DFT results

DFT (PBEsol) run on Ni₆Ge₂Si (P6̄2m, No. 189), Cu_Ni (13-fold site), substituted fraction x = 1/18 finished: lattice constant a = 6.394 Å, cell parameter along the c axis = 2.889 Å, average distance from the dopant site to its 13 nearest neighbors = 2.600 Å, ΔV_atom/V_atom = 0.810 %